First-principles data

Q: What does r2SCAN give for Mg2 Rh5 Sb1 Si2 (P4/mbm)?
A: The shear modulus is 76.0 GPa, the Young's modulus is 198 GPa, the Poisson ratio is 0.30, the density is 8.04 g/cm³, the hydrostatic bulk modulus is 163 GPa and the universal anisotropy index is 0.11.

Q: What does r2SCAN+rVV10 give for C4H4ClCuN2S (P-1)?
A: The shear modulus is 9.0 GPa, the Young's modulus is 23.5 GPa, the Poisson ratio is 0.31, the density is 2.30 g/cm³, the hydrostatic bulk modulus is 17.4 GPa and the universal anisotropy index is 2.0.